Calculations on scandium oxyiodide (space group Pmmn, orthorhombic) with DD-r²SCANH with spin-orbit coupling yield a theoretical E<sub>gap</sub> of 3.88 eV. Calculations on NaTi<sub>2</sub>As<sub>3</sub>O<sub>12</sub> (space group R-3c, rhombohedral) with DFT-HSE06 yield a theoretical E<sub>gap</sub> of 4.32 eV.